{"formula": "DyYN2", "sg": "P4/mmm", "xc": "r²SCAN", "formation energy [eV per atom]": -1.98}
{"formula": "RbNaYCl₅", "sg": "C2/c, #15", "xc": "r2SCAN+rVV10", "formation energy [eV per atom]": -2.45}
{"formula": "NiRuIr₄", "sg": "Pmmm, #47", "xc": "r²SCAN", "formation energy [eV per atom]": 0.01}
{"formula": "CePd₂In", "sg": "P6₃/mmc, #194", "xc": "r²SCAN", "formation energy [eV per atom]": -0.80}
{"formula": "Li₃Pa₃Se₈", "sg": "R3̄m, #166", "xc": "r2SCAN+rVV10", "formation energy [eV per atom]": -1.50}
{"formula": "K₂CaI₂Br₂", "sg": "Immm, #71", "xc": "r2SCAN+rVV10", "formation energy [eV per atom]": -1.91}
{"formula": "ordered Hf₀.₃Zr₀.₇", "sg": "Immm, #71", "xc": "r²SCAN", "formation energy [eV per atom]": 0.06}
{"formula": "Cs₃W₂NCl₁₀", "sg": "I4/mmm, #139", "xc": "r2SCAN+U+rVV10", "formation energy [eV per atom]": -1.51}